Calculations on Li2ZrTeO6 in R3 with DFT (r2SCAN) yield an ion-clamped dielectric constant (r²SCAN) of 3.97.